DFT results

When Ti6N (P-31m, trigonal) is calculated with DFT (PBEsol), the energy of formation is -0.61 eV per atom. When a neutral Sb vacancy (site 2 of 3) in Sr2CaPd3Sb4 (P-4m2) (30-atom cell) is calculated with HSE03, the density of states within about 0.4 eV of the Fermi level is 0.362 states/eV per atom. When the Al(Zn) defect in Au2ZnAt4 (P-42m, tetragonal) (1 in 4) is calculated with hybrid DFT (HSE06), the calculated gap between filled and empty levels is 0.000 eV. We ran DFT (PBEsol) on the (11-20) facet of In2PAs (P-6m2, hexagonal) (9.7 Å film) and found that its work function is 5.03 eV. We ran TM on Ti3NbNi4 (I4mm) and found that its density of states within about 0.4 eV of the Fermi level is 0.963 states/eV per atom. We ran DFT (LDA) on the (110) surface of V8Co (I4/mmm) (12.3 Å film) and found that its calculated band gap is 0.00 eV. We ran DFT (r2SCAN) on the (11-20) surface of Au3Ag2In (P-6m2) (8.9 Å film) and found that its work function is 4.43 eV. We ran hybrid DFT (HSE06) on the (100) facet of Ca2Rh (I4/mcm, tetragonal) (10.4 Å film) and found that its density of states within about 0.2 eV of the Fermi level is 0.434 states/eV per atom. When AsP3 (P-1, triclinic) is calculated with r2SCAN+D3(BJ), the bulk modulus is 34 GPa. We ran hybrid DFT (HSE06) on the (001) surface of Ca3FeN3 (Cmcm) (9.9 Å film) (remark: doubtful: it includes the strain energy of another functional's geometry) and found that its surface energy is 0.93 J/m². When the Se(Br) defect (5-fold site) in K2NiBr5 (P4/mmm, tetragonal) (1 in 20) is calculated with HISS (remark: doubtful: the cells may differ in a second way, such as a distortion that only some of them made, so their differences needn't come from the stated change), the net spin moment of the cell is 3 μB and the largest spin moment on one atom is 1.665 μB. When Hf3ZrAu4In2 (Amm2) is calculated with DFT (r2SCAN), the mean distance from Zr to its 14 nearest neighbours is 3.186 Å. When the Ta(Mo)[0] defect in Ta7Mo (Pmmm, orthorhombic) (32-atom cell, Mo-rich) is calculated with DFT (PBEsol), the defect formation energy is 0.46 eV. When the (010) facet of Sn2Si5C (Cm, monoclinic) (7.7 Å film) is calculated with DFT (LDA), the work function is 4.87 eV. When the (11-20) surface of SrFeO6I (P312) (5.2 Å film) is calculated with HISS (remark: not the ground state), the calculated band gap is 2.55 eV. When a (10-11)-oriented film of MgZr2 (about 14 Å thick, with Ca for the outermost Mg) is calculated with hybrid DFT (HSE06), the work function is 3.46 eV. When the (001) facet of Pt2Au2Cu3 (P-1, triclinic) (12.3 Å film) is calculated with hybrid DFT (HSE06), the calculated band gap is 0.00 eV. We ran hybrid DFT (HSE06) on S substituting for Se (site 2 of 2) in MgGaAlSe2Te2 (P1) (10% S) and found that its lattice constant a is 5.967 Å, its lattice constant b is 6.052 Å, its lattice constant c is 6.937 Å, its mean distance from the doped site to its 3 nearest neighbours is 2.364 Å and its change in volume per atom is -0.595 %. We ran rVV10 on the C(N) defect (site 2 of 4) in Ga5Al3N4P4 (R3m, rhombohedral) (1 in 12) (remark: doubtful) and found that its net spin moment of the cell is 0.003 μB and its largest spin moment on one atom is 0.000 μB. We ran r2SCAN+SOC on the Va(Ir)[0] defect (next to 10 Ir and 2 Nb) in NbIr7 (Fm-3m, cubic) (32-atom cell, Nb-rich) (remark: doubtful: it includes the strain energy of another functional's geometry) and found that its defect formation energy is 1.84 eV. When the (100) facet of Mg3SSe2 (Immm, orthorhombic) (3.8 Å film) is calculated with EV93, the ionization potential is 5.23 eV. We ran DFT (r2SCAN) on the Va(Cd)[0] defect in RaCdSbF (P4/nmm, tetragonal) (32-atom cell, from the pure elements) (remark: doubtful) and found that its defect formation energy is 1.28 eV. We ran DFT (r2SCAN) on the Sc(Zn)[0] defect (site 2 of 3) in Sc3Pd2Zn7 (C2/m, monoclinic) (36-atom cell) and found that its mean outward shift of the defect site's first shell of neighbours is 0.081 Å and its largest shift of a host atom is 0.151 Å. We ran DFT (PBEsol) on YSc2Al6 (P6/mmm, hexagonal) and found that its elastic constant C33 is 121.2 GPa, its elastic constant C44 is 77.21 GPa, its Poisson's ratio (Hill average) is 0.183, its longitudinal speed of sound in a polycrystal is 7.223 km/s, its transverse speed of sound in a polycrystal is 4.497 km/s and its elastic Debye temperature is 554.3 K.